| formula | method | result |
|---|---|---|
| InTi2N MAX phase | r²SCAN | V/N 14.3 Å³/atom |
| delta-hafnium nitride | r²SCAN | electronic density of states near the Fermi level (within about 0.2 eV) 0.301 states/eV per atom; average Fermi velocity 11.02 10⁵ m/s |